r2SCAN meta-GGA predicts that V₆Mn₅Ru [No. 71] has a field gradient Vzz (Ru) of 0.35 ×10²¹ V/m², a field gradient's asymmetry (Ru) of 0.84, a quadrupole coupling size (Ru) of 3.91 MHz and a highest NQR line (Ru) of 1.06 MHz. r2SCAN meta-GGA predicts that MoRh₇ [No. 225] has a mean Bader basin volume (Mo) of 12.7 Å³ and a mean Bader basin volume (Rh) of 14.1 Å³. r2SCAN+rVV10 gives CuIn₂Se₄ [No. 12] a width of hyperbolic range of 0.33 eV and a mean interband ε2 from 800 to 2500 nm of 6.9. r2SCAN meta-GGA predicts that Co₂RuGa₄ [No. 139] has an absorption of a small sphere in water (400 to 700 nm) of 26 μm²/μm³ and an absorption of a small sphere in water (700 to 1350 nm) of 5.2 μm²/μm³.